First-principles data

formula, symmetry, case, observed, theory, remark, γ_surf [J m-2]
hcp Sn, No. 194, "(0001)-oriented surface, t_film = 21.3 Å", "Sn (I41/amd): mean surface energy 0.673 J/m² (at melting point, in vacuum, zero creep)", LDA+SOC, doubtful: it includes the strain energy of another functional's geometry, 0.53
K2RuBr6, C2/m, "(001) surface, 11.8 Å film", -, PBEsol, -, 0.08
Pt1 S2 Sn1 Te2, No. 44, "(1 1 0)-oriented surface, t_film = 10.8 Å", -, r2SCAN, -, 0.46
La3GeS2, Immm, "(010) surface, 8.9 Å film", -, r2SCAN+rVV10, -, 0.83
C49 TiSi₂, No. 63, "(1 1 0)-oriented surface, t_film = 6.8 Å", -, r2SCAN, -, 2.01
K2NiF4-type Ca₂SiO₄, No. 139, "(0 0 1)-oriented surface, t_film = 5.8 Å", -, HSE06, -, 0.80
NiCuAl₂ intermetallic, No. 225, "(1 1 0)-oriented surface, t_film = 10.3 Å", -, r2SCAN+rVV10, -, 1.68
Ag₄CuIn intermetallic, No. 123, "(1 1 0)-oriented surface, t_film = 6.3 Å", -, PBEsol, -, 1.02
Nb₆WPt intermetallic, No. 139, "(1 0 0)-oriented surface, t_film = 11.4 Å", -, SOGGA, doubtful: it includes the strain energy of another functional's geometry, 2.69
Ta₄Nb₅ intermetallic, No. 164, "(101̄0)-oriented surface, t_film = 4.0 Å", -, HISS, doubtful: it includes the strain energy of another functional's geometry, 2.77
U2Ir2Sn, P4/mbm, "(100) surface, 7.6 Å film", -, rVV10, -, 1.82
strontium zirconium selenide (SrZrSe₃), No. 62, "(0 1 0)-oriented surface, t_film = 3.9 Å", -, r2SCAN, -, 0.37
Ag₄Cu intermetallic, No. 63, "(1 0 0)-oriented surface, t_film = 5.9 Å", -, EAM (force field), -, 0.97
CrRu₂ intermetallic, No. 12, "(1 0 0)-oriented surface, t_film = 4.6 Å", -, HSEsol, doubtful: it includes the strain energy of another functional's geometry, 3.32
Sc4C2SSe, P-6m2, "(11-20) surface, 8.6 Å film", -, r2SCAN+SOC, doubtful: it includes the strain energy of another functional's geometry, 1.68
V3SiC, Pnma, "(001) surface, 11.1 Å film", -, vdW-DF3-opt2, doubtful: it includes the strain energy of another functional's geometry, 3.01
Zr₅TiZn₆ intermetallic, No. 65, "(0 1 0)-oriented surface, t_film = 13.8 Å", -, r2SCAN, -, 1.83
Ti₂MoGa₂ intermetallic, No. 127, "(1 0 0)-oriented surface, t_film = 13.5 Å", -, vdW-DF-cx, doubtful: it includes the strain energy of another functional's geometry, 2.53
BaCuZn2, R-3m, "(11-20) surface, 4.3 Å film", -, r2SCAN+SOC, doubtful: it includes the strain energy of another functional's geometry, 0.78
ordered ZnS₀.₅Te₀.₅, No. 160, "(112̄0)-oriented surface, t_film = 8.1 Å", -, SCAN, doubtful: it includes the strain energy of another functional's geometry, 0.27
titanium silicide (Ti₂Si), No. 194, "(101̄0)-oriented surface, t_film = 11.4 Å", -, HSEsol, doubtful: it includes the strain energy of another functional's geometry, 2.78
strontium zinc germanide (SrZn₂Ge₂), No. 129, "(1 0 0)-oriented surface, t_film = 6.5 Å", -, HSE12s, doubtful: it includes the strain energy of another functional's geometry, 0.79
TaW₂Mo₂ intermetallic, No. 166, "(0001)-oriented surface, t_film = 4.6 Å", -, PBEsol, -, 3.27
Ir₃ZnGa₂ intermetallic, No. 123, "(1 1 0)-oriented surface, t_film = 4.3 Å", -, PBEsol, -, 2.06